Calculated properties

F diffusion along the Σ11 (113)[1-10] symmetric tilt grain boundary in bcc W by DFT-PBEsol (remark: the same calculation in r2SCAN missed its lab check) -> barrier to interstitial diffusion of F along [1-10] 0.67 eV, barrier to interstitial diffusion of F along [33-2] 3.36 eV